As measured, CdGa2Se4 (I-4) has a density of 5.32 g/cm³ (defect chalcopyrite) and a = 5.743, c = 10.73 Å (defect chalcopyrite, 298 K). Calculations on defect chalcopyrite cadmium gallium selenide with GGA-PBEsol yield a density of 5.334 g/cm3, a mean nearest-neighbor separation of 2.452 angstrom, a lattice constant a of 5.725 angstrom, a c of 10.78 angstrom and a mean bond length between the Cd site and its 4 nearest neighbours of 2.633 angstrom.
With vdW-DF3-opt1, we obtain for PtAlF₆ (C2/m, No. 12) (remark: doubtful: the average over energy may be far from the value at the Fermi level itself, and can even change the other way) a density of electronic states g(E) within roughly 0.2 eV on either side of the Fermi level of 0.681 states/eV per atom.
With GGA-PBEsol, we obtain for Pb2GeSe2Te (P3m1) a calculated electronic band gap of 0.4 eV.
Calculations on In₅As₃Sb₂ (R3m, No. 160) with PET-MAD-S 1.6+D3(BJ) (machine-learned potential) yield a Hill-averaged shear modulus GH of 22.15 GPa, a Young's modulus (Voigt–Reuss–Hill average) of 58.12 GPa, a C11 of 84.62 GPa, a C12 of 36.14 GPa, a C13 of 31.74 GPa and a C33 of 94.51 GPa.
Calculations on BaPtO3 (Cmcm) with r2SCAN+D3(BJ)-ATM yield a volume of 14 Å3/atom.
Calculations on TiCu₄Al (Cmmm, No. 65) with HSEsol yield an elastic-constant Debye temperature TD of 412.2 K.
With r²SCAN, we obtain for BaMgAsBr (P4/nmm, No. 129) (ε_biax = -2% in the (110) plane) a lattice constant a of 4.748 angstrom, a c of 10.17 angstrom, a density of 4.585 g/cm3, a mean nearest-neighbor separation of 2.946 angstrom, a shortest bond length from Br to its first coordination sphere of 3.167 angstrom and a maximum first-shell Br–neighbour separation r_max of 3.410 angstrom.
With HSE, we obtain for Cs₂O₈IBr (I4̄m2, No. 119) a formation energy per atom of -0.5 eV/atom.